First-principles data

SnPt2SeS2 (C2/m)
functional: HSE
remark: doubtful: it includes the strain energy of another functional's geometry
ΔEf: -0.5 eV per atom